Calculations on CuAgSn (R-3m, rhombohedral) with DFT-r2SCAN yield a c-axis resistivity scaling figure of merit (ρ$_{0λ}$) of 22.96 10⁻¹⁶ Ω m². With DFT-r2SCAN, we obtain for Ca$_{2}$Sn$_{2}$SiP (P4mm, tetragonal) (in the Ca$_{2}$Sn$_{2}$AsP lattice) a c-axis resistivity scaling figure of merit (ρ$_{0λ}$) of 56.40 10⁻¹⁶ Ω m². Calculations on CaZr$_{2}$Ag$_{2}$ (I4/mmm, tetragonal) (in the CaZr$_{2}$Pt$_{2}$ lattice) with DFT-PBEsol yield a c-axis resistivity scaling figure of merit (ρ$_{0λ}$) of 9.790 10⁻¹⁶ Ω m². Calculations on BaPt3P (P4mm) (on the lattice of SrPt3P) with DFT-PBEsol yield a c-axis resistivity scaling figure of merit (ρ$_{0λ}$) of 11.07 10⁻¹⁶ Ω m². Calculations on Rh$_{2}$AgIn$_{3}$ (P4/mmm, tetragonal) with DFT-r2SCAN yield a c-axis resistivity scaling figure of merit (ρ$_{0λ}$) of 11.70 10⁻¹⁶ Ω m². Calculations on Nb$_{2}$C (P-3m1, trigonal) with DFT-PBEsol yield a c-axis resistivity scaling figure of merit (ρ$_{0λ}$) of 19.56 10⁻¹⁶ Ω m². With DFT-r2SCAN, we obtain for Au$_{5}$Si (P-62m, hexagonal) a c-axis resistivity scaling figure of merit (ρ$_{0λ}$) of 9.289 10⁻¹⁶ Ω m². Calculations on CaZrGa (P4/nmm) with DFT-r2SCAN yield a c-axis resistivity scaling figure of merit (ρ$_{0λ}$) of 99.81 10⁻¹⁶ Ω m². With DFT-PBEsol, we obtain for AuCuGa$_{4}$ (P4/mmm, tetragonal) a c-axis resistivity scaling figure of merit (ρ$_{0λ}$) of 11.96 10⁻¹⁶ Ω m². Calculations on TiPtAg (P4/nmm, tetragonal) with DFT-r2SCAN yield a c-axis resistivity scaling figure of merit (ρ$_{0λ}$) of 23.70 10⁻¹⁶ Ω m². Calculations on Pt$_{2}$Zn$_{2}$Si (P-3m1, trigonal) (in the Pt$_{2}$Zn$_{2}$Ge lattice) with DFT-PBEsol yield a c-axis resistivity scaling figure of merit (ρ$_{0λ}$) of 15.04 10⁻¹⁶ Ω m². With DFT-r2SCAN, we obtain for LaZnGe$_{2}$Si (I4mm, tetragonal) a c-axis resistivity scaling figure of merit (ρ$_{0λ}$) of 67.33 10⁻¹⁶ Ω m². Calculations on AuSn$_{2}$Sb (R-3m, rhombohedral) with DFT-r2SCAN yield a c-axis resistivity scaling figure of merit (ρ$_{0λ}$) of 10.42 10⁻¹⁶ Ω m². Calculations on hcp Al (P6$_{3}$/mmc, hexagonal) with DFT-PBEsol yield a c-axis resistivity scaling figure of merit (ρ$_{0λ}$) of 4.303 10⁻¹⁶ Ω m². With DFT-r2SCAN, we obtain for Al2 In2 La1 Y1 (P-3m1, no. 164) (with the lattice vectors of LaYZn2In2) a c-axis resistivity scaling figure of merit (ρ$_{0λ}$) of 13.53 10⁻¹⁶ Ω m². With DFT-PBEsol, we obtain for HfGaAl (P4/nmm) a c-axis resistivity scaling figure of merit (ρ$_{0λ}$) of 13.45 10⁻¹⁶ Ω m², a polycrystalline Poisson's ratio ν (Hill average) of 0.305, a longitudinal sound speed in the polycrystalline material of 4.630 km s⁻¹, a transverse acoustic velocity v$_{T}$ in polycrystalline form of 2.454 km s⁻¹ and a Debye temperature from elastic constants of 316.8 K. Calculations on LaPtGe (I4$_{1}$md, tetragonal) with DFT-PBEsol yield a c-axis resistivity scaling figure of merit (ρ$_{0λ}$) of 29.57 10⁻¹⁶ Ω m². Calculations on CuNiSn$_{4}$ (P4/mmm, tetragonal) with DFT-r2SCAN yield a c-axis resistivity scaling figure of merit (ρ$_{0λ}$) of 10.67 10⁻¹⁶ Ω m². Calculations on Ti$_{3}$TaZn$_{2}$ (P-3m1, trigonal) (in the Ti$_{3}$TaSn$_{2}$ lattice) with DFT-r2SCAN yield a c-axis resistivity scaling figure of merit (ρ$_{0λ}$) of 12.80 10⁻¹⁶ Ω m². With DFT-PBEsol, we obtain for YIrCoSi2 (I-4m2) (on the lattice of CaIrCoSi2) a c-axis resistivity scaling figure of merit (ρ$_{0λ}$) of 11.34 10⁻¹⁶ Ω m². Calculations on AlB2-type ScB$_{2}$ with DFT-r2SCAN yield a c-axis resistivity scaling figure of merit (ρ$_{0λ}$) of 11.97 10⁻¹⁶ Ω m². With DFT-r2SCAN, we obtain for Pt3Zn (I4/mmm) a c-axis resistivity scaling figure of merit (ρ$_{0λ}$) of 13.85 10⁻¹⁶ Ω m². Calculations on LaNiAl$_{3}$ (I4mm, tetragonal) with DFT-r2SCAN yield a c-axis resistivity scaling figure of merit (ρ$_{0λ}$) of 14.46 10⁻¹⁶ Ω m². With DFT-PBEsol, we obtain for ScZn$_{2}$ (P-3m1, trigonal) a c-axis resistivity scaling figure of merit (ρ$_{0λ}$) of 9.840 10⁻¹⁶ Ω m².